DFT results

When a neutral missing S atom (site 1 of 5) in Zn4Cd4S5Te3 [P3m1] (48-site supercell, all Δμ = 0 relative to the elemental phases) is calculated with HSE06, the defect formation energy is 3.16 eV.
We ran HSE06 on a neutral Se interstitial in La6SnP2Se3 [P-1] (36-atom cell, from the pure elements) (remark: doubtful: it includes the strain energy of another functional's geometry) and found that its defect formation energy is 0.02 eV.
When a neutral missing Ta atom in IrNbTa2 [P42/mmc] (32-site supercell, all Δμ = 0 relative to the elemental phases) is calculated with PBEsol, the defect formation energy is 3.43 eV.
We ran HSE06 on a neutral Pt-on-Te antisite in SnPtTe [Pca21] (24-site supercell, all Δμ = 0 relative to the elemental phases) (remark: doubtful: it includes the strain energy of another functional's geometry) and found that its defect formation energy is 1.98 eV.
When a neutral Co-on-Mg antisite in MgCo6GaC2 [Fm-3m] (40-atom cell, from the pure elements) is calculated with PET-OMat-S (machine-learned potential), the defect formation energy is 1.36 eV.
When a neutral missing Al atom in Al2Cs2P2O9 [P-1] (45-site supercell, all Δμ = 0 relative to the elemental phases) is calculated with PBEsol, the defect formation energy is 12.70 eV.
We ran HSE06 on a neutral Zn-on-Hf antisite (site 1 of 2) in InZnHf4C2 [P-6m2] (32-site supercell, all Δμ = 0 relative to the elemental phases) (remark: doubtful: it includes the strain energy of another functional's geometry) and found that its defect formation energy is 3.44 eV.
We ran r2SCAN on a neutral missing Te atom (site 3 of 3) in ZnCd7Se5Te3 [P3m1] (48-site supercell, all Δμ = 0 relative to the elemental phases) and found that its defect formation energy is 2.43 eV.
We ran r2SCAN on a neutral missing Mn atom in Rh3Mn2La [P6/mmm] (36-site supercell, all Δμ = 0 relative to the elemental phases) and found that its defect formation energy is 1.66 eV.
When a neutral missing Y atom in Al2InYN4 [I-4] (40-site supercell, all Δμ = 0 relative to the elemental phases) is calculated with TM (remark: doubtful: it includes the strain energy of another functional's geometry), the defect formation energy is 8.21 eV.
We ran PET-OMat-S (machine-learned potential) on a neutral missing Y atom in Al3MnY3Ge2 [P-62m] (27-site supercell, all Δμ = 0 relative to the elemental phases) (remark: not the ground state) and found that its defect formation energy is 3.29 eV.
We ran PET-OMat-S (machine-learned potential) on a neutral missing Si atom in Zr4C3Si [P63/mmc] (64-site supercell, all Δμ = 0 relative to the elemental phases) and found that its defect formation energy is 1.58 eV.
When a neutral Sr-on-Ca antisite (site 3 of 3) in Ag4Ca3Sr [Pmm2] (32-site supercell, all Δμ = 0 relative to the elemental phases) is calculated with HSE06 (remark: doubtful: it includes the strain energy of another functional's geometry), the defect formation energy is 0.14 eV.
We ran PBEsol on a neutral missing Ga atom in GaPd4Y5 [P4/mmm] (40-site supercell, all Δμ = 0 relative to the elemental phases) and found that its defect formation energy is 1.64 eV.
When a neutral missing Ga atom in GaIn3S3Se3 [R3] (40-site supercell, all Δμ = 0 relative to the elemental phases) is calculated with PBEsol, the defect formation energy is 3.61 eV.
We ran PBEsol on a neutral missing Ga atom (13-fold site) in Ga4Pt2RhBa [R-3m] (32-site supercell, all Δμ = 0 relative to the elemental phases) and found that its defect formation energy is 1.51 eV.